Formula; Space group; Case; Theory; Remark; Result
O vacancy with added H near the interface of SiO2 on the polar faces of GaN; -; GaN(000-1)/a-SiO2, N face, interface 2, distance 1.4 Å into a-SiO2; r2SCAN meta-GGA; "one site in one model; the passivant doesn't stay bonded at the defect; not checked against measurements"; "binding energy (positive if bound) relative to a free H atom (charge +1 before and after) 3.84 eV; binding energy (positive if bound) relative to a free H atom (Fermi level at the CBM of GaN) 2.20 eV"
bare W(110) plus 14.2 F/nm²; -; one impact of a neutral 15 eV Ar atom, incident along the normal, aimed at a point 0.1 Å from the middle of the widest gap between the top atoms, on a line that passes 1.92 Å from F 1.6 Å above the top and 1.74 Å from F 1.2 Å above the top, slab at 0 K, at the moment of the greatest force on the projectile; r2SCAN meta-GGA; "not checked against measurements; one trajectory, not a mean"; potential energy (relative to the slab at rest and the projectile far away) 10.20 eV
rutile GeO2; -; As–F defect pair (As_Ge–F_O), charge +1, spin 1/2, about Cs symmetry, nucleus: Ge with 6 O at 1.84 to 1.93 Å, 2.84 Å from the atom with the most spin; r2SCAN on HSE06 geometries; "this charge is never the stable one; the isotropic part lacks core polarization"; "isotropic ⁷³Ge hyperfine coupling a -18.4 MHz; axial ⁷³Ge hyperfine coupling b (A∥ = a + 2b) -0.14 MHz"
ZnInGaO4; R3m; Pb on Zn's site, ordered model, charge +2, no free-carrier scattering, averaged over directions; PBEsol (partly with r2SCAN force constants) + T-matrix and Boltzmann transport; "the same calculation in r2SCAN missed its lab check on dopants that give free carriers; the defect's scattering is probably a little low; the real, disordered material conducts heat much less well"; "lattice thermal conductivity at 300 K (1e17 defects/cm³) 22.7 W/(m K); lattice thermal conductivity at 300 K (1e18 defects/cm³) 22.5 W/(m K); lattice thermal conductivity at 300 K (1e19 defects/cm³) 21.1 W/(m K); lattice thermal conductivity at 300 K (1e20 defects/cm³) 15.8 W/(m K); lattice thermal conductivity at 300 K (1e21 defects/cm³) 8.12 W/(m K)"